{"formula": "La2 Pd1 Si3", "sg": "P6/mmm", "case": "Pb_Si, 1 in 12", "xc": "DFT-HSE06", "DOS near E_F (about ±0.4 eV) [states/eV per atom]": 0.350}
{"formula": "Cs2WClBr5", "sg": "I4mm", "xc": "SCAN+rVV10", "DOS near E_F (about ±0.4 eV) [states/eV per atom]": 0.853}
{"formula": "Co1 Fe1 Ga1 Hf1", "sg": "F-43m", "case": "Zn_Ga, 1 in 8", "xc": "DFT-HSE06", "DOS near E_F (about ±0.4 eV) [states/eV per atom]": 0.210}
{"formula": "La6 O12 Zr1", "sg": "R-3", "case": "Cu_i[0], 38-atom cell", "xc": "DFT (LDA)", "DOS near E_F (about ±0.4 eV) [states/eV per atom]": 0.445, "net spin magnetization integrated over the cell [μB]": 0.000, "largest local magnetic moment (spin contribution) [μB]": 0.000}
{"formula": "Ba3 O9 Ta1 Zr2", "sg": "P-3m1", "case": "Zr_Ba[0] (site 2 of 2), 30-atom cell", "xc": "SCAN+rVV10", "DOS near E_F (about ±0.4 eV) [states/eV per atom]": 0.259}
{"formula": "Pt2 S3 Se3 Ta1", "sg": "P3m1", "xc": "HSE06+D3(BJ)", "DOS near E_F (about ±0.4 eV) [states/eV per atom]": 0.177}
{"formula": "Al3 Cu1 La2", "sg": "P6_3/mmc", "xc": "HISS", "DOS near E_F (about ±0.4 eV) [states/eV per atom]": 0.415}
{"formula": "Au1 Ni2 Se3", "sg": "P-3m1", "case": "In_Au, 1 in 6", "xc": "DFT-PBEsol", "DOS near E_F (about ±0.4 eV) [states/eV per atom]": 0.326}